First-principles data

- alpha-gallium(III) nitride, pair made of a germanium substitutional on gallium and interstitial fluorine, charge 0, Cs symmetry, local vibrational mode: the 6th highest of 8 found about its light atoms, mainly a stretch of Ge-F, in a phonon gap: r2SCAN (remark: further local modes may be missing) angle of the motion from the c axis (for the defect's F) 80 degrees
- La2Si2O7 in non-crystalline form, reaction Si-O + H2 → Si-H + H-O of one molecule with one Si-O bond, at one 1.61 Å bond picked as typical, with the attacked Si bonded to 4 O, and the leaving O to 1 Si and 2 La at angles of 95° and 139° to the bond, at the transition state: r2SCAN+rVV10 (remark: a learned potential made the glass; other bonds change too; the attacked bond doesn't fully break) Bader charge of the attacked Si 3.17 e, Bader charge of the leaving O -1.49 e, Bader charge of the molecule's attacking H -0.61 e, Bader charge of the transferred H 0.61 e
- ordered Hf0.5Zr0.5O2 [Pc], pair made of a lanthanum substitutional on zirconium and a tungsten substitutional on hafnium, polar orthorhombic phase, Hf and Zr in alternate (001) planes, charge -2, spin 3/2, about C1 symmetry, nucleus: Zr with 7 O at 2.05 to 2.25 Å, 3.38 Å from the atom with the most spin: DD-PBE0 on HSE06 geometries net spin on the atom (in its Voronoi cell) 0.009 electrons
- Ta(CH3)NCl2* dissociation into TaNCl2* + CH3* on the nitrogen-terminated (10-11) surface of ε-TaN: RPBE//rev-vdW-DF2 (remark: this method puts whole depositions too far uphill) reaction energy (each species adsorbed separately) -0.60 eV
- the gas-phase ligand exchange Ga(C2H5)3 + SiH3N(CH3)2 → Ga(N(CH3)2)(C2H5)2 + SiH3CH2CH3: PW6B95-D3(BJ)//ωB97X-D3(BJ) (remark: not checked against measurements) activation enthalpy at 298 K (from separated reactants, singlet path) 44.6 kJ/mol
- an extra O atom in amorphous Ti38B25N37, in one cell, at the most stable site, with nearby atoms Ti 1.91, Ti 1.94, Ti 2.05, Ti 2.07 Å away, without zero-point energy: PBEsol on rescaled r2SCAN geometries (remark: not checked against measurements; a cell of the glass isn't fully settled; a learned potential made the glass) solution energy at the most stable site (per atom, from triplet O2 gas) -4.52 eV
- reaction AlH(CH3)2* → AlH(CH3)* + CH3* on the Al termination of θ-CuAl2(001) precovered by hfac at 2.2 per nm², 1.83 nm² cell, hfac: hexafluoroacetylacetonate: RPBE//rev-vdW-DF2 (remark: the layer rearranges into a lower form than its reference; counts from the reactant's rearranged layer; the search may have missed a lower arrangement of the layer) activation barrier from the adsorbed reactant 0.40 eV
- diamond cubic silicon [Fd-3m], pair made of a substitutional gold atom and interstitial vanadium, charge 0, spin 1, about C3v symmetry, nucleus: Si with 4 Si at 2.35 to 2.36 Å, 8.22 Å from the atom with the most spin, mean of 3 alike: r2SCAN on HSE06 geometries (remark: the isotropic part lacks core polarization) isotropic ²⁹Si hyperfine coupling a 6.14 MHz, axial ²⁹Si hyperfine coupling b (A∥ = a + 2b) 1.17 MHz
- reaction Ni(CH2CHCH2)Cp(g) + 21 O3(g) → Ni(s) + 8 CO2(g) + 21 O2(g) + 5 H2O(g): rev-vdW-DF2 (remark: this method missed its lab check, putting depositions too far uphill) electronic reaction energy -72.44 eV, reaction free energy with each gas at 1 bar (200 °C) -80.19 eV, reaction free energy with each gas at 1 bar (300 °C) -81.90 eV, reaction free energy with each gas at 1 bar (400 °C) -83.56 eV
- adsorbed Ru monomer on Au(111) stretched biaxially by 3%: PBEsol (remark: not checked against measurements; the adatom is metastable, as it's lower once it enters or rearranges the surface) hopping diffusion barrier in the easiest direction 0.121 eV
- amorphous ternary oxide containing indium and gallium in a mole ratio of 2 to 1, random atom, defect-free: HSE06 ΔSCF on r2SCAN geometries (remark: not checked against measurements; a learned potential made the glass) core-level O 1s binding-energy shift (relative to its element's mean in the defect-free film, mean over the 7 sites where it's bonded to 3 In) -0.50 eV, core-level O 1s binding-energy shift (relative to its element's mean in the defect-free film, mean over the 18 sites where it's bonded to 3 In and 1 Ga) 0.07 eV, core-level O 1s binding-energy shift (relative to its element's mean in the defect-free film, mean over the 12 sites where it's bonded to 4 In) -0.08 eV, core-level O 1s binding-energy shift (relative to its element's mean in the defect-free film, mean over the 6 sites where it's bonded to 1 In and 2 Ga) 0.17 eV
- NaCl-type CaO with 2 Be substituted for Ca per 16 formula units, one quasi-random cell, stress-free, space group P-1, pseudocubic axes a ≤ b ≤ c, single domain at 0 K and fixed strain: r2SCAN+rVV10 with PBEsol's Born charges and ε∞ (remark: not checked against measurements) permittivity between fields of ±1 MV/cm (along c) 12.6, polarization induced by 1 MV/cm (along c) 1.03 μC/cm², energy density stored at 1 MV/cm (along c) 0.51 J/cm³
- PH3 on chlorinated α-Al2O3(0001) (terminal Cl: 5.1 nm⁻², bridging OH: 5.1 nm⁻²), coverage 0.73 per nm², intact: RPBE-D3//r2SCAN+rVV10 (remark: not checked against measurements) adsorption energy (negative if bound) -0.33 eV
- pristine monoclinic HfO2(-111), Cl atom (in Cl3Zr; bonded to Zr) of the adsorbed product of the step ZrCl4 → ZrCl3* + Cl*, coverage 0.76 per nm²: r2SCAN+rVV10 (remark: the product may have lower forms) bond length Cl-Zr 2.36 Å, height above the adsorbate-free surface's top heavy atom 3.3 Å
- amorphous ternary oxide containing indium and zinc in a mole ratio of 1 to 2, O atom (bonded to 1 In and 3 Zn; 3.31 Å from the defect) at an O vacancy (charge +2; the missing O was bonded to 2 In and 2 Zn; nearest metals Zn at 2.1 Å, Zn at 2.3 Å, In at 2.4 Å, In at 2.4 Å and Zn at 2.8 Å): r2SCAN (remark: not checked against measurements; a learned potential made the glass; includes a lasting rearrangement of the glass; without the cell's charged background, about 0.2 eV higher per unit of positive charge; with the core hole its sign may differ) initial-state O 1s binding-energy shift (relative to its element's mean in the defect-free film) 0.46 eV, initial-state O 1s binding-energy shift (relative to the same atom without the defect) 0.19 eV
- Ta5N6 [P63/mcm], H migration by the interstitial mechanism, at the highest saddle for diffusion in three dimensions, H next to 1 N: r2SCAN (remark: the real crystal is probably full of vacancies, unlike this ideal one) shortest H-N distance 1.04 Å, distance of H from the nearest ideal N site 0.92 Å, length of H's hop 3.54 Å